transition-state theory on r2SCAN on r2SCAN+rVV10 geometries predicts that one HF molecule in GeO2 (amorphous) (remark: not checked against measurements; a learned potential made the glass; uncertain by an order of magnitude or more; a real film may be far more permeable; in some cells a lower path may be missing, or the gas reacts beyond the saddle, or one of the path's saddles is unconfirmed, so the barrier may be too low) has a log₁₀[P/(mol m⁻¹ s⁻¹ Pa⁻¹)] for the dilute gas at 200 °C, 5-cell median of -15.1 and a log₁₀[P/(mol m⁻¹ s⁻¹ Pa⁻¹)] for the dilute gas at 400 °C, 5-cell median of -15.0.